Calculated properties

Ta4Ga3Al (Pmm2), +1.5% uniaxial strain along [001] / PBEsol+SOC / near-Fermi-level density of states (DOS, window half-width ≈ 0.2 eV) 0.226 states/eV per atom
Ag3BiO4 (P-43m, No. 215) / AM05 / near-Fermi-level density of states (DOS, window half-width ≈ 0.2 eV) 0.869 states/eV per atom / elastic stiffness c11 80.14 GPa / elastic stiffness c12 76.12 GPa / elastic stiffness c44 -5.82 GPa